We ran HSE06@PBE on trigonal ordered W₀.₅Mo₀.₅SeTe [P3m1] and found that its calculated largest gap near E_F is 0.912 eV and its calculated ε(lowest unoccupied) − ε(highest occupied) is 0.912 eV.